With PBEsol ΔSCF on HSE06 geometries, we obtain for a Si atom (bonded to 4 C at 1.74 to 1.90 Å; 2.8 Å from the defect's centre; 3.7 Å into the 4H-SiC from the interface at the Si face (0001) of 4H-SiC) at a Si vacancy (charge +1; spin moment 1 μB; 5.8 Å into the 4H-SiC from the interface at the Si face (0001) of 4H-SiC) in a stack of SiO$_2$ on 4H-SiC(0001) and (000-1) (remark: atoms' shifts narrowly missed their lab check; one small model of the interface; the mean of any spin-split line; atoms move off their sites; the frozen core made Si's shifts 12% too large in test molecules) a ΔBE (Si 2p, same atom, with defect minus without) of 0.48 eV.

Calculations on a Si atom (bonded to 1 H at 1.70 Å and 4 Si at 2.33 to 2.53 Å; bonded to the added H; 7.9 Å into the Si from the interface) at interstitial H (charge -1; 8.5 Å into the Si from the interface) in a stack of SiO2 on Si(111) with HSE06 ΔSCF (remark: atoms' shifts narrowly missed their lab check; one small model of the interface; the frozen core made Si's shifts 12% too large in test molecules) yield a ΔBE (Si 2p, same atom, with defect minus without) of -0.51 eV.